Simulation summary

[DFT (PBE)] Sr2HfNbO6 (space group I4/m): enthalpy of formation = -3.18 eV/atom
[DFT (PBEsol)] ZrMoSi4 (space group P2): near-Fermi-level density of states (DOS, window half-width ≈ 0.4 eV) = 0.316 states/eV per atom
[DFT (PBE)] hcp elemental iron (space group P63/mmc), uniaxial strain ∥ [11-20]: +1.5% (remark: doubtful; without LO-TO splitting): ω_max(Γ) = 324 cm⁻¹
[PET-OMAD-S (machine-learned potential)] Na2HfMoO6 (space group R3): cell volume per atom = 12.0 Å^3/atom
[PBE+U] Eu5Ta4O15 (space group P-3m1): enthalpy of formation = -3.44 eV/atom
[MACE-MPA-0 (machine-learned potential)] YGaAl2O6 (space group R32): cell volume per atom = 10.0 Å^3/atom
[DFT (PBE)] NiPt (space group R-3m), spins alternating (11-20) planes (remark: doubtful): near-Fermi-level density of states (DOS, window half-width ≈ 0.4 eV) = 1.817 states/eV per atom
[SevenNet-0 (machine-learned potential)] VFeCoNi (space group Pmmm) (remark: without LO-TO splitting): ω_max(Γ) = 232 cm⁻¹
[DFT (PBE)] Lu3Co6Ni2Ga (space group P63/mmc): a-axis lattice constant = 4.932 Å, lattice parameter c = 16.25 Å
[PW91] Ga2AlAs3 (space group Cm), -1.5% uniaxial strain along [100]: electron effective mass m* = 0.04 mₑ
[HSEsol] Sr2CaO3 (space group P-3m1), +1.2% isotropic strain within the (0001) plane: calculated smallest direct gap = 4.991 eV
[rSCAN] SnSi3CGe3 (space group Pmm2), -3.6% biaxial strain in (001), no Poisson relaxation: near-Fermi-level density of states (DOS, window half-width ≈ 0.2 eV) = 0.113 states/eV per atom